Computed values

amorphous In-Zn oxide (In:Zn = 1:5), Zn atom (neighbours O at 1.97, 1.97, 1.99 and 2.04 Å; nearest metal Zn at 2.93 Å; 4.66 Å from the defect) at an O vacancy with one H 2.1 Å away (charge 0; as H on metal; the missing O was bonded to 4 Zn; the metals nearest to the vacant site are Zn at 1.9 Å, Zn at 2.0 Å, Zn at 2.1 Å, Zn at 2.4 Å and Zn at 2.7 Å) | HSE06 on r2SCAN geometries (remark: not checked against measurements; a learned potential made the glass; it may ionize in a larger cell; the isotropic part lacks core polarization; this form is never the stable one in HSE06) | a_iso(⁶⁷Zn): 15.9 MHz | smallest-magnitude ⁶⁷Zn A-tensor principal component: 15.5 MHz | zinc-67 principal hyperfine parameter A of intermediate magnitude: 15.6 MHz | principal value of A(⁶⁷Zn) with the largest magnitude: 16.5 MHz
vacancy of Sn beside an adatom of H in free-standing monolayer 1T-SnS2 | HSE (remark: not checked against measurements) | zero-charge formation energy from gaseous H₂ and α-Sn: 3.58 eV
2-atom Zn cluster on the Rh(111) surface, unreacted with the surface | GGA-PBEsol (remark: the same calculation in r2SCAN+rVV10 missed its lab check) | E_upright/heaped − E_flat: 1.43 eV
InAlP2 (P-4m2) with S on 1.56% of the P sites (3.4×10²⁰ cm⁻³), ordered alloy, periodic array of neutral dopants, at the undoped r2SCAN lattice | r²SCAN (remark: the same calculation in HSE06 missed its lab check) | [m_opt(SOC) − m_opt(no SOC)]/m_opt(no SOC) for the rigid-band pristine host with the same number of electrons: 2 %
Al segregated at the Σ9 (114)[1-10] symmetric tilt grain boundary in bcc W, substituting for W 1.4 Å from the boundary plane, one solute atom per 0.85 nm² | r²SCAN (remark: this method missed its lab check) | energy change on moving the solute from a substitutional site in bulk W to the segregation site: -0.20 eV
intermediate species in the vapor-phase ligand exchange of WBr₅ with Al(CH₃)₂Cl producing WBr₄Cl and Al(CH₃)₂Br, doublet, with both the old and the new bonds | ωB97M-V//ωB97X-D3(BJ) (remark: not checked against measurements; strong spin-orbit coupling is left out) | H(298 K) − ΣH(free reactants, 298 K): -95.0 kJ mol⁻¹
In-Ga-O in the amorphous phase (In:Ga at. ratio 1:5), O atom (bonded to 3 Ga; 2.61 Å from the defect) at an O vacancy holding one H (charge +1; as H on metal; the missing O was bonded to 3 Ga; nearest metals Ga at 1.8 Å, Ga at 1.9 Å, Ga at 2.2 Å, Ga at 3.6 Å and Ga at 3.8 Å) | HSE06 on r2SCAN geometries (remark: such values missed their lab check; a learned potential made the glass) | ¹⁷O quadrupole coupling constant (C_Q): 5.51 MHz
the aqueous cleavage of the Si-N bond of SiH(OH)2-NHSiH3 (a cluster model of silicon nitride) by water (helped by NH3), 3 further explicit waters, etchant at 1 mol/L, associative path | r2SCAN-D4/SMD//B3LYP-D4 (remark: this method missed its lab check; the change with temperature is unreliable; ωB97M-V's Si-N barriers are far below those from measured etch rates) | log10 of the Eyring rate constant per bond (s⁻¹) at 80 °C and 1 M etchant: 4.8
step Ir(acac)3* → Ir(CH₃C(O)CC(CH₃)O)(acac)2* + H* on the (211) face of iridium precovered by 5.5 CH₃ adsorbates per nm², 1.82 nm² cell, acac: acetylacetonate | harmonic transition-state theory on r2SCAN+rVV10//rev-vdW-DF2 (remark: the same calculation in rev-vdW-DF2 missed its lab check on clean surfaces' barriers; any barrier to entering the layer is left out; may be too fast, as any rise to the separated fragments isn't counted) | log10(reaction probability per collision from the gas) at 300 °C, site blocking by the layer ignored: -1.6
dried amorphous SiO2, with strained, exposed Si and 1.4 free OH per nm², C atom (bonded to H, 2 C and Ru; one of 5 alike) of intact adsorbed (2,4-dimethylpentadienyl)(ethylcyclopentadienyl)ruthenium, coverage 0.69 per nm² | r2SCAN ΔSCF on r2SCAN+rVV10 geometries (remark: not checked against measurements; one small patch, and a learned potential made the glass; the surface is metastable, as it has a lower form) | core-level C 1s binding-energy shift (relative to C bonded to H, 2 C and Ru in gaseous Ru(EtCp)(dmpd), a mean over 5 such atoms): 1.94 eV | initial-state part of the C 1s shift (relative to C bonded to H, 2 C and Ru in gaseous Ru(EtCp)(dmpd), a mean over 5 such atoms): 2.46 eV | final-state (screening) part of the C 1s shift (relative to C bonded to H, 2 C and Ru in gaseous Ru(EtCp)(dmpd), a mean over 5 such atoms): -0.52 eV
B4 ZnO, complex formed by a Cu-for-Zn substitution and a Na-for-Zn substitution (CuZn–NaZn), charge 0, spin 1, about Cs symmetry, nucleus: Zn with 4 O at 1.96 to 1.97 Å, 3.25 Å from the atom with the most spin, mean of 2 alike | HSE (remark: the isotropic part lacks core polarization) | isotropic hyperfine coupling constant of ⁶⁷Zn: -3.84 MHz | Zn-67 anisotropic HFCC A_dip (A∥ = A_iso + 2A_dip): 0.47 MHz
interstitial H near the interface of HfO2 on Ge(001), 5.3 Å into the Ge from interface 2, the lower (001) face of Ge against HfO2, bonded to 2 Ge at charge +1, bonded to 1 Ge at charge -1 | TASK (remark: one site in one model; shallow levels aren't counted; its depth differs with its charge) | charge state of lowest formation energy with EF at the germanium valence band edge: 1 e | most stable charge state for a Fermi level at the Ge conduction-band edge: -1 e
an adlayer of C2H5 on Al/Cu-terminated θ-CuAl2(101), 1.41 nm² cell | rev-vdW-DF2 | work function Φ at 0.7 nm⁻²: 4.48 eV | average net Bader charge on each adsorbate at 0.7 nm^-2: -0.66 e | work function Φ at 2.1 nm⁻²: 4.22 eV | average net Bader charge on each adsorbate at 2.1 nm^-2: -0.67 e | work function Φ at 3.6 nm⁻²: 4.08 eV | average net Bader charge on each adsorbate at 3.6 nm^-2: -0.67 e
the gas-phase dissociative ionization e⁻ + ScCl3(NMe3) → ScCl3 + NMe3⁺ + 2 e⁻ | r2SCAN-D4//ωB97X-D3(BJ) (remark: not checked against measurements) | 0 K thermochemical threshold energy: 9.27 eV
RhSi (space group Pnma), vacancy-assisted Nb migration, on Rh's site, paired with a vacancy of Rh, axes b < a < c, rich limits set by the pure elements or spontaneous vacancies, ignoring other compounds | r²SCAN (remark: this method missed its lab check; may not be converged with the cell's size; an upper bound; diffusion in real samples may be far faster) | activation energy of diffusion with equilibrium vacancies, Rh-rich: 5.47 eV | activation energy of diffusion with equilibrium vacancies, Si-rich: 3.78 eV
monoclinic HfO₂ (space group P2₁/c), complex formed by a Mg-for-Hf substitution and Li in an interstitial position (Mg_Hf–Liᵢ), charge -1, atom: O with 1 Li at 2.02 Å, 2 Hf at 2.03 to 2.11 Å and 1 Mg at 2.17 Å, 2.0 Å from the defect | PBEsol ΔSCF on r2SCAN geometries (remark: such values missed their lab check) | O 1s core-level shift relative to the same site in the perfect crystal: -0.59 eV | O 1s BE shift referenced to the mean over O sites in the pristine host: -0.83 eV
bixbyite In₂O₃, Mn-for-In substitution (MnIn), on the In site with 6 O neighbours at a mean 2.19 Å, net spin 3 μB at charge +1 and 4 μB at charge 0, in a metastable form at charge +1 | r²SCAN (remark: from an extrapolated curve; such values missed their lab check) | relaxation energy in charge state 0, from the equilibrium geometry of charge state +1: 1.16 eV | Huang–Rhys factor for lattice relaxation after the charge-state change +1 → 0, evaluated in charge state 0: 29
surface reaction Al(C₂H₅)₃Cl_ads → Al(C₂H₅)₂Cl_ads + C₂H₅_ads on Ni₂Al₃(10-11), Al termination | rev-vdW-DF2 (remark: this method missed its lab check) | reaction barrier measured from the adsorbed reactant: 0.37 eV
bare, unpassivated (100) TiN, C atom (in C6H14N; bonded to H, N and 2 C; one of 2 alike) of the adsorbed product of the step SiH3(NiPr2) → SiH3* + NiPr2*, coverage 0.86 per nm² | PBEsol ΔSCF on r2SCAN+rVV10 geometries (remark: not checked against measurements; the product may have lower forms; the hole is probably overscreened in this small cell) | core-level C 1s binding-energy shift (relative to C bonded to H, N and 2 C in gaseous SiH3(NiPr2), after adding the adsorbate-free surface's work function): -2.23 eV
reaction WOF4* + Si* → WOF3* + SiF* on Si-terminated tetragonal WSi2(112) precovered with 12.9 O per nm², 1.24 nm² cell | optB88-vdW//rev-vdW-DF2 (remark: the same calculation in rev-vdW-DF2 missed its lab check on clean surfaces' barriers; the barrier may be too high, as the path starts above the reactants' lowest state; the surface itself rearranges; the layer rearranges into a higher form than its reference, and a lower one may exist; may include a further rebuilding of the surface; the clean surface was searched harder than the layer; it binds differently on the clean surface) | coverage-induced shift of the transition-state energy from its clean-surface value, both relative to the gas phase: 3.60 eV
H2O adsorbed on Si-terminated IrSi(011) (axes b < a < c) precovered with 5.1 OH per nm², 1.57 nm² cell | optB88-vdW//rev-vdW-DF2 (remark: the same calculation in rev-vdW-DF2 missed its lab check on clean surfaces) | adsorption energy E_ads (negative = bound): -0.74 eV
initially bare cubic TaN(100), then modified (added O: 2.6 per nm²), recoil ejection of O from the surface, kick along the outward normal to the O atom, which has 1 O-Ta bond to the surface and is outermost, 0.77 nm² cell at 0 K | r2SCAN molecular dynamics (remark: not checked against measurements; r2SCAN probably overstates the slab's magnetism) | recoil energy threshold: 8.97 eV | recoil-threshold to frozen-atom-removal energy ratio: 1.04
first transition state in the aqueous oxidation of the Si-Si bond of Si(SiH3)2F-SiH3 (a cluster model of silicon) by peracetic acid with HF, 3 further explicit waters, etchant at 1 mol/L, its parts already together, multistep oxidation; at this point: Si-O forms and H transfer | ωB97M-V/SMD//B3LYP-D4 | Wiberg index of the scissile Si–Si bond to the leaving group: 0.95 | IAO atomic charge at the Si centre: 0.54 e | IAO-derived partial atomic charge on the Si being displaced: 0.38 e | Wiberg bond index of the forming Si–O bond: 0.24
otherwise clean AlN(10-10), reaction Zn(C2H5)2(g) + NH2* → NH(ZnC2H5)* + C2H6(g) (exchange with a surface group; the two bonds swap partners) at a surface Al atom, a neighbouring N bears H, 1.23 nm² cell | rev-vdW-DF2//r2SCAN+rVV10 (remark: not checked against measurements; a barrierless path may exist; a higher saddle may lie on the way; a lower path may exist; the saddle covers only a later part of the step; the saddle covers only part of the step) | activation barrier for the reverse reaction, starting from the adsorbed products: 0.36 eV
amorphous indium gallium zinc oxide with an atomic ratio of In:Ga:Zn = 4:1:1, O atom (bonded to 1 In, 1 Ga and 1 Zn; 3.03 Å from the defect) at an O vacancy holding one H (charge -1; as H on metal; the missing O was bonded to 2 In, 1 Ga and 1 Zn; nearest metals Zn at 2.0 Å, In at 2.2 Å, In at 2.3 Å, Ga at 2.5 Å and Ga at 3.3 Å) | LAK on r2SCAN geometries (remark: such values missed their lab check; a learned potential made the glass; it may ionize in a larger cell; metals trap two of the electrons, and in HSE06 such forms are almost never as stable as charge +1) | ¹⁷O quadrupole coupling constant (C_Q): 4.26 MHz
rutile GeO₂ (space group P4₂/mnm), vacant Ge site (VGe), net spin 2 μB at charge -2 and 1 μB at charge -3 | DD-r2SCAN (remark: such values missed their lab check) | vertical emission energy for radiative electron capture at charge state -2: 0.85 eV | Franck-Condon photoionization energy for electron release from charge -3: 3.86 eV | Eem for hole capture at q = -3 (vertical, if radiative): 1.14 eV | E_opt (vertical), hole photoionization to the valence band from charge -2: 4.15 eV
ZrN (space group Fm-3m), Nb impurity, rich limits set by the pure elements or spontaneous vacancies, ignoring other compounds | PBEsol on r2SCAN geometries (remark: not checked against measurements) | equilibrium interstitial diffusion activation energy Q in the Zr-rich limit, measured from its lowest-energy site: 10.29 eV | equilibrium interstitial diffusion activation energy Q in the N-rich limit, measured from its lowest-energy site: 13.27 eV
Pb_W point defect in suspended monolayer 2H-WSe₂ | r2SCAN+rVV10 (remark: such values missed their lab check) | (−/2−) defect level above the top of the valence band: 1.76 eV | (−/2−) defect level below the bottom of the conduction band: -0.06 eV | CTL (-1/-2) w.r.t. vacuum: -3.58 eV
HfSiO4 (space group I41/amd), B on Si's site next to F on O's site, charge -1, spin 1/2, about Cs symmetry, nucleus: B with 3 O at 1.44 to 1.46 Å, part of the defect and with the most spin | HSE (remark: this charge is never the stable one) | integrated spin magnetization in the atom's Voronoi volume: 0.409 electrons | Ns↑ − Ns↓ in the atom's PAW sphere: 0.041 electrons | Np↑ − Np↓ in the atom's PAW sphere: 0.180 electrons
borosilicate glass with four B to 15 Si (modelled as Si30B8O72), reaction Si-O + NH3 → Si-NH2 + H-O of one molecule with one Si-O bond, at one 1.61 Å bond picked as typical, with the attacked Si bonded to 4 O, and the leaving O to 2 Si at an angle of 148° to the bond | r2SCAN+rVV10 (remark: this method missed its lab check on reaction energies; the glass is a bond-switching model) | energy of reaction from the separated gas molecule and glass, negative when energetically favored: 1.05 eV
w-ZnS:Ca with Ca at 33.3% of cation sites, stress-free, one quasi-random Zn32Ca16S48 cell, single domain | GGA-PBEsol (remark: not checked against measurements) | stiffness coefficient C11: 37 GPa | stiffness coefficient C12: 13 GPa | stiffness coefficient C13: 11 GPa | stiffness coefficient C33: 49 GPa | stiffness coefficient C44: 14 GPa
amorphous In-Ga-Zn oxide (In:Ga:Zn = 1:4:1), Zn atom (with a share of the trapped electrons; neighbours O at 1.95, 1.98 and 2.02 Å; nearest metal In at 2.63 Å; 2.2 Å from the defect) at an O vacancy holding one H (charge -1; as H on metal; the missing O was bonded to 1 In, 1 Ga and 1 Zn; nearest metals Ga at 1.7 Å, In at 2.0 Å, Zn at 2.2 Å, Ga at 3.2 Å and Ga at 3.7 Å) | r²SCAN (remark: not checked against measurements; a learned potential made the glass; metals trap two of the electrons, and in HSE06 such forms are almost never as stable as charge +1; without the cell's charged background, about 0.2 eV higher per unit of positive charge; with the core hole its sign may differ) | ΔEB(Zn 1s, initial state) with respect to the pristine-film Zn average: 0.61 eV | initial-state chemical shift of the Zn 1s XPS binding energy from the same atom's defect-free value: 0.72 eV